Calculated properties

PbZrO3 (Amm2); RPA@r2SCAN (remark: doubtful: it includes the strain energy of another functional's geometry); formation energy: -2.68 eV/atom
Ti2FeAuCo2Al2 (#115), -0.75% biaxial strain in the (001) plane; SevenNet-l3i5 (machine-learned potential) (remark: doubtful: it relaxed to a cell whose proportions differ from the given one's by over 8%); strain energy: 0.586 meV atom⁻¹; mean biaxial stress (tension positive): -0.889 GPa
Ru2Co3PtAl6 (#123); PET-OMat-S (machine-learned potential); Hill-averaged shear modulus G_H: 88.09 GPa; Hill-averaged Young's modulus: 226.8 GPa; elastic constant C11: 243.6 GPa; elastic constant C12: 145.5 GPa; elastic constant C13: 132.9 GPa; elastic constant C33: 295.6 GPa
CBr4N2S3 (#33), at 3 GPa; rVV10; mean atomic volume: 20.8 A^3/atom
MnCo2Zn3 (#65), +1% biaxial strain in the (001) plane; PBEsol; mean atomic volume: 12.1 A^3/atom
Sr2NiTaO6 (#225), spins ferromagnetic; r²SCAN; mean atomic volume: 12.1 A^3/atom
Mg2Cd3S5 (I-4m2); PBEsol+D3(BJ); mean atomic volume: 23.2 A^3/atom
2H-WSe2 (#194), +2.25% shear strain between [11-20] and [1-100]; rev-vdW-DF2 (remark: doubtful); electron band mass: 0.48 mₑ